Computed values

bixbyite In2O3, Rh(In) defect, charge +1, spin 1/2, on the In site with 6 O at a mean 2.18 Å, about Ci symmetry, nucleus: In with 6 O at 2.13 to 2.24 Å, 3.34 Å from the atom with the most spin, mean of 2 alike | r²SCAN on HSE06 geometries | e²Qq/h of ¹¹⁵In 129 MHz | Voronoi spin population of the atom -0.001 electrons